First-principles data

Compound	Case	Method	Total aluminum spin population [electrons]	Total germanium spin population [electrons]	Total lanthanum spin population [electrons]	Total oxygen spin population [electrons]
sapphire (aluminum(III) oxide)	lanthanum–germanium complex (La_Al–Ge_Al), q = +2, S = 1/2, approximately C1 symmetry	PBEsol on HSE06 geometries	-0.01	0.00	0.04	0.97